Within PBE+D3(BJ), the point defect P(S) (site 5 of 5) in ordered SnS₁.₇₅Se₀.₂₅ [Pm, #6] (14.3% P) is found to have a unit-cell edge length a of 5.335 angstrom, a cell parameter along the b axis of 7.523 angstrom, a unit-cell parameter c of 6.499 angstrom, a mean distance between the dopant and its 3 nearest neighbours of 2.607 angstrom and a relative change in mean atomic volume of -5.184 %.

Within LDA, the neutral point defect Va(Se) (site 4 of 4) in ordered Cd₀.₈Zn₀.₂Se₀.₈Te₀.₂ [Cm, #8] (30-atom cell, from the pure elements) (remark: doubtful: it includes the strain energy of another functional's geometry) is found to have an E_f of 3.36 eV.